{"formula": "a free-standing (111) film of 5 cation layers cut from polar orthorhombic (Pca21) Hf0.5Zr0.5O2", "case": "polar axis c, Hf and Zr in alternate planes, with 2 × (F⁻ added on the positive face and O replaced by F on the negative face) per 45 Å² cell", "xc": "r²SCAN+rVV10", "remark": "not checked against measurements; it may have no barrier to the lower form; only metastable", "effective CN in cation plane 1, counted from the surface toward which the polarization points": 6.0, "effective CN in cation plane 2, counted from the surface toward which the polarization points": 6.8, "effective CN in cation plane 3, counted from the surface toward which the polarization points": 6.9, "effective CN in cation plane 4, counted from the surface toward which the polarization points": 6.5, "effective CN in cation plane 5, counted from the surface toward which the polarization points": 5.9}
{"formula": "β-Si3N4", "case": "substitutional zirconium on the silicon site (Zr_Si), charge -1, spin 1/2, about Cs symmetry, nucleus: Si with 4 N at 1.67 to 1.76 Å, 2.93 Å from the atom with the most spin, mean of 2 alike", "xc": "DD-PBE0 on HSE06 geometries", "site spin magnetisation (Voronoi-cell integration) [electrons]": 0.075}
{"formula": "RuAl film grown by thermal ALD from sequential RuCl4 and AlH(CH3)2 exposures, in that order, on Al-terminated RuAl(100)", "case": "doses: 10 Pa for 2 s then 100 Pa for 10 s, with 5 s purges", "xc": "a mean-field microkinetic model on r²SCAN+rVV10//rev-vdW-DF2 (worse than guessing on published processes)", "remark": "this model missed its lab check; growth from the precursor alone may be false; the precursor may be bound too weakly, as this method favours another spin; growth, off the film's composition, with solid C favoured; the co-reactant alone keeps depositing its own metal", "net number of Al atoms deposited per unit area per cycle at 300 °C [atoms/nm²]": 1.4, "net number of Ru atoms deposited per unit area per cycle at 300 °C [atoms/nm²]": 5.3}
{"formula": "bare Ru(0001) surface", "case": "tetrakis(dimethylamido)hafnium adsorbed on a full inhibitor layer of butanal (bound by butanal → C4H7O* + ½ H2; 3.8 per nm²), 1.57 nm² periodic slab, gas held at 10 Pa", "xc": "transition-state theory on r²SCAN+rVV10", "remark": "not checked against measurements; with estimated vibrations", "base-10 logarithm of the equilibrium fractional coverage of the intact adsorbate at 250 °C, without reactions": -8.7}
{"formula": "bare Cu(111) versus methylated amorphous SiO2 (a model of SiOCH), with 2.8 Si-CH3 and 1.4 OH per nm²", "case": "initial uptake of RuO4 after the inhibitor butanethiol (100 Pa; a full layer wherever it stays), precursor at 10 Pa", "xc": "transition-state theory on r²SCAN+rVV10 (no better than guessing on published processes)", "remark": "this method missed its lab check on sticking probabilities; first steps on ideal surfaces, not a film's selectivity; one patch of a glass that a learned potential made; the slab may have a lower form; this approach missed its lab check on selectivity; uptake on Cu(111) is rough; uptake on SiOCH may be too low", "orders of magnitude by which uptake on Cu(111) is faster than on SiOCH at 150 °C": 6.1, "orders of magnitude by which uptake on Cu(111) is faster than on SiOCH at 250 °C": 5.1}
{"formula": "otherwise bare In0.5Ga0.5P(110)", "case": "reaction H* + H* → H2(g) (recombinative desorption) at two bonded surface atoms (Ga-H and P-H), lateral cell area of 1.36 nm²", "xc": "ωB97M-V//r²SCAN+rVV10", "remark": "not checked against measurements; one random arrangement of the alloy", "reaction energy including product desorption [eV]": 0.43, "reaction energy with products still adsorbed [eV]": 0.32, "energy needed to release the adsorbed product into the gas phase [eV]": 0.11}
{"formula": "SiMe3Cl adsorbed on bare monoclinic HfO2(001)", "case": "coverage 0.95 per nm², reacted: split into SiC3H9 (on O) and Cl (on Hf), 1 Si-Cl bond opened", "xc": "HSE06-D3//r²SCAN+rVV10", "remark": "not checked against measurements; the surface is metastable, as it has a lower form; other products may be lower", "reactive adsorption energy E_ads vs. gas-phase adsorbate (more negative = stronger binding) [eV]": -3.29}
{"formula": "O interstitial in an amorphous Ga-Zn mixed oxide (Ga:Zn = 1:5 by moles of metal)", "case": "at a site where it rests at charge 0 as a peroxide ion, with O bonded to Ga at 1.93 Å, Zn at 2.03 Å, Zn at 2.18 Å, and O bonded to Zn at 2.07 Å, Ga at 2.25 Å", "xc": "HSE06", "remark": "a learned potential made the glass; not checked against measurements, and a related check on crystals missed; a single hole may be bound too weakly; one site in one model", "(−/0) thermodynamic transition level below the conduction band edge [eV]": 1.11, "(2−/−) thermodynamic transition level below the conduction band edge [eV]": 1.35, "acceptor ionization energy (−/0) [eV]": 1.41, "(2−/−) thermodynamic transition level above the valence band edge [eV]": 1.18}
{"formula": "gas-phase electron–SeOF3 collision process yielding the SeOF2⁺ fragment ion, a neutral F atom and 2 free electrons", "xc": "B2GP-PLYP-D3(BJ)//ωB97X-D3(BJ)", "remark": "not checked against measurements", "0 K thermochemical threshold energy [eV]": 12.71}
{"formula": "the aqueous cleavage of the Nb-N bond of NbO(OH)2-NHNbO(OH)2 (a cluster model of the oxidised surface of a nitride of Nb) by HF with H3O⁺", "case": "3 further explicit waters, etchant at 1 mol/L, its parts already together, a path on which the metal first binds the new group", "xc": "r²SCAN-D4/SMD//B3LYP-D4", "remark": "this method missed its lab check; the metal has fewer neighbors than in many solids, so may react far more easily than its film; the metal may hold too few waters; ωB97M-V's barriers on metals are below measured ones; forms with a further bridge, which can be much lower, were left out", "maximum Gibbs energy rise from the reactants or any minimum to a later transition state at 25 °C [kJ/mol]": 40.2, "log10 of the per-bond transition state theory rate in s⁻¹ at 25 °C with 1 M preformed etchant complex": 5.7}
{"formula": "gas-phase dissociative electron attachment e⁻ + WCp2H → WCpH + Cp⁻", "xc": "r²SCAN-D4//ωB97X-D3(BJ)", "remark": "not checked against measurements", "0 K thermochemical threshold energy [eV]": 3.55}
{"formula": "single Au atom on unsupported 1H-phase WSe2 monolayer with one W atom removed", "case": "at the highest point of the minimum-energy path through the sheet", "xc": "r²SCAN+rVV10", "E_def(sheet) [eV]": 0.63}
{"formula": "hydroxylated α-Al2O3(0001), with 15.3 bridging OH per nm²", "case": "band of the bend of OH bonded to two Al (the highest in wavenumber of 3 such; 6 modes per cell) at the reacting site before the step O-H* + HfCl4 → O-HfCl3* + HCl, 1.4 nm² cell", "xc": "PBEsol", "remark": "such values missed their lab check in r2SCAN+rVV10", "ω_harm (intensity-weighted mean) [1/cm]": 900}
{"formula": "4H-SiC", "case": "interstitial carbon complexed with a hydrogen interstitial (C_i–H_i), 4H polytype, charge 0, Cs symmetry, local vibrational mode: the 7th highest of 7, in a phonon gap", "xc": "r2SCAN", "remark": "its lab check passed, but had no case like this", "deuterium isotopic shift Δν in the harmonic approximation (D substituted for the defect H) [1/cm]": -8.3, "harmonic isotopic frequency ratio ω_H/ω_D (D substituted for the H atom of the defect)": 1.012, "¹²C→¹³C isotope shift of the harmonic frequency for the defect's C atom [1/cm]": -8.4}
{"formula": "O interstitial in an amorphous In-Zn mixed oxide (In:Zn = 5:1 by moles of metal)", "case": "at a site where it rests at charge 0 as a peroxide ion, with O bonded to In at 2.13 Å, In at 2.21 Å, and O bonded to In at 2.14 Å, In at 2.33 Å, In at 2.63 Å, Fermi level at the conduction band minimum, against ½O2", "xc": "r2SCAN", "remark": "a learned potential made the glass; not checked against measurements, and a related check on crystals missed; a single hole may be bound too weakly; one site in one model", "charged-state formation energy (q = -1) [eV]": 0.79}
{"formula": "α-GeSe", "sg": "Pnma", "case": "interstitial Al", "xc": "r²SCAN+rVV10", "shortest Al–Se separation, defect charge +3 [Å]": 2.37, "shortest Al–Se separation, defect charge +1 [Å]": 2.43}